According to Quantum ESPRESSO (PBE, equivalent core), the H3CO-Si-Si-NH2 dimer structure has a Si 2p shift of the left atom of 0.89 eV and a Si 2p shift of the right atom of 0.65 eV.

According to HSE06+D3, GaCl (gallium(I) chloride) (space group No. 12) has an energy of formation of -0.84 eV per atom.

At the PBE level, CsY2Te3 (space group No. 164) shows a volume of 36.0 Å³ per atom.

At the DFT code (PBEsol) level, AlN: AlN with 1 C added, and 1 Al and 2 N removed, in charge state +1, structure 92f19e shows an energy from the start of -1.30 eV.